InGaZnO4 quenched into the amorphous state at 3 K ps⁻¹, O atom (neighbours Ga at 1.87 Å (which has 4 O), Ga at 1.91 Å (5 O), Zn at 2.15 Å (4 O), Zn at 2.24 Å (3 O); 3.17 Å from the defect) at an O vacancy (charge 0; the missing O was bonded to 1 Ga and 3 Zn; nearest metals Ga at 1.6 Å, Zn at 1.8 Å, Zn at 1.8 Å, Zn at 3.1 Å and Ga at 3.4 Å)
functional: LAK on r2SCAN geometries
remark: such values missed their lab check; a learned potential made the glass
¹⁷O C_Q: 2.45 MHz
asymmetry parameter of the nuclear quadrupole interaction: 0.27